1. Cd7Cu in Fmmm: HSE (remark: doubtful: it relaxed to a cell whose proportions differ from the given one's by over 8%) calculated energy band gap 0.00 eV
2. AlGa in R-3m: GW (G0W0@PBE) calculated energy band gap 0.00 eV
3. AuGaS2 in I-42d, #122: HSE calculated energy band gap 1.05 eV
4. C14H14Cl2N2OHg in P-1: HSE06+D3 calculated energy band gap 2.90 eV
5. Nb in Im-3m, +0.8% biaxial strain in the (110) plane: rev-vdW-DF2 calculated energy band gap 0.00 eV; vs lab value: unstrained Nb (Im-3m): band gap = 0 eV (a metal, no gap)
6. CrNi2Al in P42/mmc, #131: GGA-PBEsol calculated energy band gap 0.00 eV
7. Cd3HgSe4 in Amm2, #38: r2SCANh calculated energy band gap 1.02 eV
8. CoMnVS4 in Cm, #8, FM configuration: HSE calculated energy band gap 0.00 eV
9. RbBaRhF6 in F-43m, #216: HSE calculated energy band gap 4.71 eV
10. SrAuAl2Ge in I4mm: mBEEF calculated energy band gap 0.00 eV
11. C9F5N in P-1, #2: HSE06+D3 calculated energy band gap 3.66 eV
12. Sc2W2BC2 in P1, #1, (001) plane strained biaxially by -0.8%: GGA-PBEsol calculated energy band gap 0.00 eV
13. Mo3InO9 in P6mm, #183, +1.2% [0001] uniaxial strain: HSE calculated energy band gap 0.00 eV
14. Cs2SnPbSe6 in P1, #1: MN15 calculated energy band gap 2.46 eV
15. Ag2SbF8 in C2/m: HSE06+D3(BJ) calculated energy band gap 0.00 eV
16. Mn2CoS2O4 in Cm, #8, +0.8% [010] uniaxial strain: HISS calculated energy band gap 0.00 eV
17. SrCaCuO2F2 in Cmcm, #63: HSE calculated energy band gap 0.00 eV
18. HfCoSi in Pnma, #62, (010) plane strained biaxially by +2%: r²SCAN calculated energy band gap 0.00 eV
19. C16H11BrO in P21/c, #14, at p = 1 GPa: DD-PBE0+SOC calculated energy band gap 3.51 eV
20. In2S2Se in R-3m, on the lattice of Sb2S2Se: r2SCAN+D3(BJ) calculated energy band gap 0.85 eV
21. MgY2Se4 in Aem2, #39: LDA calculated energy band gap 1.99 eV
22. Mn2Pd3Ag4Au2 in C2/m, #12, spin polarisation off: HSE (remark: doubtful: it relaxed to a cell whose proportions differ from the given one's by over 8%) calculated energy band gap 0.00 eV
23. CuAl3P2S2 in P-4m2, on the lattice of CuAl3P2Se2: ωB97X calculated energy band gap 7.16 eV
24. PdPtNi2Si4 in P1, #1, ordering with P1 symmetry, 67% of pairs unlike: optB88-vdW calculated energy band gap 0.00 eV